Computed values

When an undercoordinated C atom with three Si neighbours near the interface of 4H-SiC/SiO2 on the polar faces of the 4H-SiC (1.0 Å into the 4H-SiC from interface 2, the C face, (000-1), of 4H-SiC against SiO2) is calculated with TASK (remark: one site in one model; shallow levels aren't counted), the stable charge state at the VBM of 4H-SiC is 0.00 e and the stable charge state at the CBM of 4H-SiC is -1 e.
We ran HISS on the H interstitial near the Al2O3/4H-SiC(0001) interface (4.9 Å into the amorphous Al2O3 from interface 1, the Si face, (0001), of 4H-SiC against Al2O3, bonded to 1 O at charge +1, bonded to 2 Al at charge -1) (remark: one site in one model; shallow levels aren't counted; its depth differs with its charge) and found that its stable charge state at the VBM of 4H-SiC is 1 e and its stable charge state at the CBM of 4H-SiC is -1 e.